r²SCAN molecular dynamics gives the recoil ejection of Cl from the surface of H/Si(100)-(2×1) (1 H per dimer atom) + HCl (1.7 nm⁻²) (primary knock-on atom Cl in the topmost position, 1 Cl–Si bond to the slab, directed along the normal toward vacuum, 1.18 nm² cell, 0 K) (remark: this method missed its lab check on differences between elements' cohesive energies) a minimum recoil kinetic energy needed to escape the surface of 4.83 eV and a threshold recoil energy divided by the unrelaxed removal energy of 1.18. r²SCAN+rVV10 predicts that one N2 molecule in organosilicate glass (SiCOH) with 25% of the bridging O atoms replaced by CH$_{2}$ (Si$_{32}$C$_{16}$O$_{48}$H$_{32}$ supercell) (single-cell bottleneck in a ring containing 7 silicon and 7 oxygen atoms, center-to-nearest-atom distance 2.47 Å in the pristine glass, closest approach 2.69 Å between N and O) (remark: not checked against measurements; the glass is a bond-switching model) has an overall permeation barrier along the optimal minimum-energy path (MEP) through the glass, referenced to the isolated gas species of 0.44 eV, a diffusion activation energy E$_{D}$ (maximum along the most favourable pathway through the glass, measured from the most stable site) of 0.68 eV and a ZPE correction to the activation energy of permeation of 0.05 eV.